Simulation summary

Formula & Space group & Case & Functional & Result \\
\hline
Hg2STe & P4/mmm, No. 123 & lattice fixed to that of Eu2STe & r²SCAN & electronic density of states near the Fermi level (within about 0.2 eV) 0.607 states/eV per atom; ⟨vF⟩ 4.761 10⁵ m/s \\
fluorite-type Al2Cu & - & initial structure: I4/mmm & PBEsol & electronic density of states near the Fermi level (within about 0.2 eV) 0.281 states/eV per atom; ⟨vF⟩ 11.49 10⁵ m/s; energy difference ΔE with respect to the Fm-3m phase -0.91 meV atom⁻¹ \\
3R-TaS2 & R3m & - & PBE+D3(BJ) & electronic density of states near the Fermi level (within about 0.2 eV) 0.730 states/eV per atom; ⟨vF⟩ 2.783 10⁵ m/s; energy relative to the 2H phase 4.01 meV atom⁻¹ \\
CsCl-type ScMg & - & - & LDA & electronic density of states near the Fermi level (within about 0.2 eV) 1.252 states/eV per atom; ⟨vF⟩ 3.070 10⁵ m/s \\